bulk BP (F-43m) in which 1.56% of the boron sites are occupied by tin (impurity density 6.7×10²⁰ cm⁻³), neutral dopant in a -43m configuration, repeated periodically, cell clamped at the dopant-free r2SCAN lattice
functional: r²SCAN
remark: not checked against measurements
mean nearest-neighbor distance of Sn: 2.321 Å
displacement of Sn from the lattice site: 0.00 Å
mean nearest-neighbor distance of the replaced atom in the undoped host: 1.964 Å

bulk InAs (F-43m) in which 1.56% of the arsenic sites are occupied by tin (impurity density 2.8×10²⁰ cm⁻³), neutral impurity centers of point symmetry -43m, periodically repeated, lattice vectors from the r2SCAN+rVV10 pristine crystal
functional: r²SCAN
remark: not checked against measurements
mean nearest-neighbor distance of Sn: 2.727 Å
displacement of Sn from the lattice site: 0.00 Å
mean nearest-neighbor distance of the replaced atom in the undoped host: 2.634 Å